First-principles data

DFT (LDA) run on AlB3N4 (space group No. 186) (remark: doubtful: it includes the strain energy of another functional's geometry) finished: ΔE_mix vs. P63mc AlN and P63mc BN = 216.1 meV/atom
DFT (r2SCAN) run on Al2BN3 (space group Cmc21) (remark: doubtful: it includes the strain energy of another functional's geometry) finished: ΔE_mix vs. P63mc AlN and P63mc BN = 170.5 meV/atom